Task: estimate the DFT-r2SCAN result for Ce$_3$SnO$_8$ in Pm$\bar{3}$m (remark: doubtful: the cell and its end members may not have kept one structure).
Answer: enthalpy of mixing ΔH$_{mix}$ from the Fm$\bar{3}$m end members CeO$_2$ and SnO$_2$ 90.22 meV per atom

Task: estimate the DFT (LDA) result for GeSn3 in I-42d.
Answer: cell volume per atom 30.0 A^3/atom

Task: estimate the DFT-r2SCAN result for ordered CsCl$_{0.25}$Br$_{0.75}$ in Pm$\bar{3}$m.
Answer: E$_f$ -2.14 eV/atom

Q: What does r2SCAN+D4 give for CuPS3 in P42/mnm (at 6 GPa) (remark: without LO-TO splitting)?
A: The top zone-centre optical mode is 596 cm-1.

Task: estimate the DFT-PBEsol result for ReFe$_2$Ni in P4/mmm (external pressure of 2.5 GPa) (remark: doubtful: it relaxed to a cell whose proportions differ from the given one's by over 8%).
Answer: lowest zone-center optical phonon frequency (negative if imaginary) 109.7 cm-1

Q: What does PET-OMat-S (machine-learned potential) give for Y$_2$ScPt$_6$Pd$_3$ in C2/m?
A: The G$_{VRH}$ is 65.73 GPa, the modulus of elasticity (Hill average) is 173.3 GPa, the frequency of the highest optical mode at Γ in the computed cell is 213.6 cm-1, the enthalpy of mixing ΔH$_{mix}$ from the P4/mmm end members YPt$_2$Pd and ScPt$_2$Pd is 8.228 meV per atom, the Hill-averaged Poisson ratio is 0.318 and the longitudinal wave speed c$_L$ in a polycrystal is 4.206 km s⁻¹.

Task: estimate the DFT-PBEsol result for AlSbO$_4$ in P2$_1$/c (in the unit cell of ScSbO$_4$) (remark: without LO-TO splitting).
Answer: top zone-centre optical mode 655 cm-1

Task: estimate the r2SCAN+D3(BJ) result for BeCdSn$_2$P$_4$ in I$\bar{4}$.
Answer: cell volume per atom 22.2 A^3/atom